| formula | system | theory | remark | electric quadrupole coupling constant C_Q of the O-17 nucleus [MHz] |
|---|---|---|---|---|
| amorphous gallium-zinc oxide (1:2 Ga:Zn) | O atom (bonded to 1 Ga and 3 Zn; 3.23 Å from the defect) at an O vacancy with one H 2.8 Å away (charge -1; as H on metal; the missing O was bonded to 3 Ga; the metals nearest to the vacant site are Ga at 1.5 Å, Ga at 1.6 Å, Ga at 2.5 Å, Zn at 3.3 Å and Zn at 3.7 Å) | LAK on r2SCAN geometries | such values missed their lab check; a learned potential made the glass; metals trap two of the electrons, and in HSE06 such forms are almost never as stable as charge +1 | -1.95 |